DFT results

Ag2InAlO4 (P-3m1), holes
functional: HSE06+SOC
thermopower S with 1e+18 carriers/cm³ at 300 K: 780 μV K⁻¹
thermopower S with 1e+19 carriers/cm³ at 300 K: 582 μV K⁻¹
thermopower S with 1e+20 carriers/cm³ at 300 K: 384 μV K⁻¹
thermopower S with 1e+21 carriers/cm³ at 300 K: 184 μV K⁻¹

Ca3Si2As4 (C2/c), 300 K
functional: r2SCAN
third-order force as a percentage of the second-order force for classical thermal displacements: 19
percentage contribution of four-phonon processes to the scattering of heat-carrying phonons: 7
percentage contribution of tunneling to thermal conductivity: 5

Ag2CdSnS4 (I-42m)
functional: r²SCAN+rVV10
c_V(298 K): 0.321 J/(g K)

ordered W0.25Mo0.75S2 (P-6m2)
functional: r²SCAN+rVV10
largest phonon frequency in the Brillouin zone: 473 1/cm
phonon band center: 293 1/cm
Θ_D from the first moment of the phonon DOS: 563 K
width of the widest forbidden frequency range between phonon bands: 44 1/cm
vibrational energy at 0 K: 54.6 meV/atom
c_V(298 K): 0.343 J/(g K)

NaDySe2 (R-3m)
functional: r²SCAN+rVV10
remark: without LO-TO splitting
highest-frequency Γ mode without LO–TO splitting: 192 1/cm

Sr4SbAsO (I4mm)
functional: HSE06
optical dielectric constant: 6.75
RI: 2.60
optical birefringence: 0.049
normal-incidence reflectance below the band gap: 0.197
electronic polarizability: 31.8 Å³ per formula unit

YGaI (P-3m1), p-type conduction
functional: HSE06+SOC
maximum PF/τ at 300 K: 0.74 ×10¹⁰ W/(m K² s)
maximum PF/τ at 600 K: 1.9 ×10¹⁰ W/(m K² s)
maximum PF/τ at 900 K: 1.1 ×10¹⁰ W/(m K² s)

TaSb3O8 (Pc)
functional: r2SCAN
optical dielectric constant: 5.02
lattice contribution to the static dielectric constant: 30.7
RI: 2.24
optical birefringence: 0.127
normal-incidence reflectance below the band gap: 0.147
electronic polarizability: 21.9 Å³ per formula unit

BiScS3 (R3c), electrons
functional: HSE06+SOC
maximum S²σ/τ at 300 K for abs(S) ≥ 100 μV/K: 5.1 ×10¹⁰ W/(m K² s)

barium carbonate (Pmmn)
functional: r2SCAN
ΔE_f: -2.40 eV/atom
experiment: BaCO3 (Pnma): formation enthalpy = -1213 kJ/mol (298 K)

CaAuAs (P63/mmc)
functional: r2SCAN
rms atomic displacement of calcium per Cartesian direction at 0 K: 0.056 angstrom
rms atomic displacement of gold per Cartesian direction at 0 K: 0.039 angstrom
rms atomic displacement of arsenic per Cartesian direction at 0 K: 0.046 angstrom

Mg2ZnP2 (P3m1)
functional: HSE06+SOC
intrinsic Seebeck coefficient at 900 K: -450 μV K⁻¹